With HSE, we obtain for substitutional As on the N site in β-Si3N4 (P6_3/m) (N site in a shell of 3 Si, mean radius 1.74 Å, charge states -2 and -3 with net moments of 0 μB and 1 μB respectively) (remark: it has rearranged away from the named sites; one charge is never the lowest (negative U); such values missed their lab check) an emission width at 0 K (hole capture at charge -3) of 0.44 eV.

Calculations on Ni(iPr-dad)2 adsorbed on Ni-terminated δ-Ni2Si(100) (axes b < a < c) (iPr-dad: 1,4-diisopropyl-1,4-diazabutadiene) with rev-vdW-DF2 (remark: this method missed its lab check on binding energies) yield a harmonic free energy of adsorption at 10 Pa (200 °C) of -0.63 eV, a harmonic free energy of adsorption at 10 Pa (300 °C) of -0.30 eV and a harmonic free energy of adsorption at 10 Pa (400 °C) of 0.03 eV.

Calculations on the band of the skeletal bend at Si bonded to two C, N and O (the lower in wavenumber of 2 such; 2 modes per cell) at the reacting site after the step O-H* + SiMe2(NMe2)2 → O-SiMe2(NMe2)* + HNMe2 on HfO2(-111) (monoclinic, hydroxylated, terminal OH 2.3/nm², bridging OH 2.3/nm²) (1.3 nm² supercell) with rev-vdW-DF2 (remark: such values missed their lab check in r2SCAN+rVV10; the product may have lower forms; less sure, as it couples to atoms that were held) yield a harmonic wavenumber (intensity-weighted mean) of 355 cm-1.

Calculations on fluorine substituting for oxygen in amorphous indium gallium zinc oxide (In:Ga:Zn = 1:1:2) (charge -1, as a fluoride ion, with two electrons trapped near it, with F bonded to Zn at 2.04 Å, Zn at 2.13 Å, Ga at 2.24 Å, Zn at 2.28 Å) with r²SCAN (remark: a learned potential made the glass) yield a highest harmonic wavenumber of the defect's atoms, with the host held of 326 cm-1 and a Bader charge of that F of -0.80 e.

Calculations on a C atom (in CH3; bonded to 3 H, and to 3 Rh of the surface) of reacted AlMe2(OiPr) (split into C4H10AlO (on Rh) and CH3 (on Rh)) on Rh(111) (clean surface) (surface coverage 1.01 nm⁻²) with r2SCAN+rVV10 (remark: other products may be lower) yield a bond length C-H of 1.12 Å, a shortest bond length C-Rh (to the surface) of 2.24 Å, a longest bond length C-Rh (to the surface) of 2.26 Å and a height above the adsorbate-free surface's top heavy atom of 1.7 Å.

With transition-state theory on r2SCAN+rVV10 (no better than guessing on published processes), we obtain for the initial uptake of (diisopropylamino)silane after the inhibitor aniline (100 Pa; a layer with a one-molecule gap in each cell wherever it stays) on bare W(110) versus amorphous Si3N4 with 4.3 NH2 and 4.3 NH per nm² (precursor at 10 Pa) (remark: this method missed its lab check on sticking probabilities; first steps on ideal surfaces, not a film's selectivity; one patch of a glass that a learned potential made; the slab has a lower form; this approach missed its lab check on selectivity; uptake on Si3N4 may be too low; uptake on W(110) may be too high) a log10 of the uptake rate on W(110) over that on Si3N4 (150 °C) of 12.6, a log10 of the uptake rate on W(110) over that on Si3N4 (250 °C) of 11.4 and a log10 of the uptake rate on W(110) over that on Si3N4 (350 °C) of 10.6.

Calculations on Al(CH3)2Cl* → Al(CH3)Cl* + CH3* on the Al/Ni-terminated NiAl(110) surface with 12.8 preadsorbed Al atoms/nm² (0.94 nm² surface supercell) with harmonic transition-state theory on optB88-vdW//rev-vdW-DF2 (remark: the same calculation in rev-vdW-DF2 missed its lab check on clean surfaces' barriers; may be too fast, as any rise to the separated fragments isn't counted) yield a log10 of the forward rate constant in s⁻¹ (200 °C) of 10.8, a log10 of the forward rate constant in s⁻¹ (300 °C) of 11.1, a log10 of the forward rate constant in s⁻¹ (400 °C) of 11.3 and a log10 of the reaction probability per collision from the gas (300 °C) of 0.0.

With RPBE ΔSCF on r2SCAN+rVV10 geometries, we obtain for a C atom (in C3H9Si; bonded to 3 H and Si; one of 2 alike) of reacted SiMe3Cl (split into C3H9Si (on Si and Ti) and Cl (on Ti)) on bare (001) surface of C54-TiSi2 (surface coverage 0.64 nm⁻²) (remark: not checked against measurements; the thin slab distorts; the surface is metastable, as it has a lower form; other products may be lower) a core-level C 1s binding-energy shift (relative to C bonded to 3 H and Si in gaseous SiMe3Cl, after adding the adsorbate-free surface's work function) of -2.03 eV.

Calculations on F at an interstitial site in amorphous InGaZnO4 formed by cooling at 3 K/ps (site occupied as fluoride at defect charge -1, F bound 1.99 Å from Ga and 2.19 Å from In, electron chemical potential at the CBM, ½F2 reference state) with HSE (remark: a learned potential made the glass; not checked against measurements; one site in one model) yield a formation energy (charge -1) of -3.52 eV.

Calculations on the Pd(110)/w-AlN(0001)/Pd(110) capacitor in short circuit (thickness = 8 cation planes, misfit strain applied to the fcc Pd electrodes, abrupt interfaces and a single domain assumed) with PBEsol with a finer k-mesh on r2SCAN+rVV10 geometries (remark: the same calculation in r2SCAN+rVV10 missed its lab check; includes any change in the interface's bonding) yield a change in the electron barrier on polarization switching (pointing away from the electrode minus toward it) of 0.82 eV.

Calculations on the aqueous half-reaction [Ru(NO3)(H2O)5]²⁺ + e⁻ ⇌ [Ru(NO3)(H2O)5]⁺ (ligand, in any protonation state: nitrate) with r2SCAN-D4/SMD//B3LYP-D4 with no outer waters and a literature proton hydration energy (remark: the same calculation in ωB97M-V/SMD missed its lab check; the method's mean absolute error on like measurements is 0.26 V) yield a standard reduction potential vs SHE of 0.40 V.

Calculations on interstitial H near the interface of amorphous HfO2 on amorphous InGa3Zn2O8 (0.2 Å into the amorphous InGa3Zn2O8 from interface 1, bonded to 1 O at charge +1, bonded to 1 Hf + 1 Zn at charge -1, Fermi level at the VBM of amorphous InGa3Zn2O8, against H2 molecules) with r²SCAN (remark: one site in one model; not checked against measurements) yield a formation energy (charge +1) of -2.70 eV, a formation energy (charge 0) of 2.00 eV and a formation energy (charge -1) of 3.52 eV.

Calculations on gaseous Zn(Me-amd)⁺ (singlet, cation of: (N,N'-dimethylacetamidinato)zinc) with ωB97X-D3(BJ) yield a Zn-N distance (center to ligand) of 1.935 Å and a N-Zn-N angle of 71 degrees.

With RPBE//rev-vdW-DF2, we obtain for the reaction CO2* → CO* + O* on Ir(111) precovered with 5.8 CO per nm² (1.03 nm² cell) (remark: not checked against measurements) a reaction energy (each species adsorbed separately) of 0.17 eV.

Calculations on the gas-phase reaction BH2(NEtMe) → BH(NEtMe) + H with r2SCAN-D4//PBE0-D3(BJ) (remark: not checked against measurements) yield a bond dissociation enthalpy at 298 K of 422.1 kJ/mol.

Calculations on the dissociation of CdCl2⁻ into CdCl⁻ and Cl in the gas phase with ωB97M-V//ωB97X-D3(BJ) (remark: not checked against measurements) yield a dissociation energy at 0 K of 3.15 eV.